Q: What does HSE06 give for ordered Mg0.75Zn0.25O (Cmmm)?
A: The computed minimum direct energy gap is 5.34 eV.

Task: estimate the HSE06 result for Na2BeSiO4 (I-4) (remark: without LO-TO splitting).
Answer: top zone-centre optical mode 923 cm-1

Q: What does r²SCAN+rVV10 with independent particles and r²SCAN+rVV10's gap, at long wavelengths give for KScSe2 (R-3m) (gap: own, wavelength: 589, thickness: 500)?
A: The n(0) (IPA) is 2.53 and the static birefringence Δn (IPA) is 0.216.

Q: What does evGW0 give for beta-tin(II) sulfide (Cmcm)?
A: The computed energy gap is 0.63 eV.
Experimentally, SnS (Pnma) has a band gap of 1.08 eV (300 K, optical absorption).

Task: estimate the HSE06 result for caesium hydroxide (R3m).
Answer: computed energy gap 4.86 eV

Task: estimate the Boltzmann equation in r²SCAN result for ThCu2P2 (P-3m1) (temperature: 300).
Answer: average lattice thermal conductivity at 300 K from the Boltzmann transport equation with r2SCAN 8.95 W m⁻¹ K⁻¹, minimum over directions of the r2SCAN lattice thermal conductivity (LTC) at 300 K 5.37 W m⁻¹ K⁻¹, κ_ph anisotropy (most conductive over least conductive direction) at T = 300 K in r2SCAN 2.0, mean fractional phonon linewidth ⟨Γ/ω⟩ at T = 300 K from r²SCAN 0.9 % and wave-like tunneling fraction of the lattice thermal conductivity at 300 K from the Boltzmann transport equation with r2SCAN 1 %

Q: What does r²SCAN give for Li3NiMoO5 (P-1) (remark: the magnetic order is undecided)?
A: The maximum local magnetic moment is 1.61 μ_B, the magnetisation μ_0M is 0.26 T and the E(lowest non-FM order) − E(FM) is -1 meV per magnetic atom.

Task: estimate the HSE06 result for antiperovskite Sr3BiN.
Answer: ΔH_f -0.94 eV atom⁻¹